First-principles data

formula	symmetry	system	method	theoretical band gap [eV]
Pt6SiGe	Cm	-	r2SCAN meta-GGA	0.00
TaVB4	P6/mmm	(11-20) surface, 6.1 Å film	r2SCAN meta-GGA	0.00
YScCSe	R3m	(112̄0) slab, 5.4 Å film	GW (G0W0@r²SCAN)	1.62
In₃CuAl₃Ge₂	P6̄2m	-	HSE12s	0.00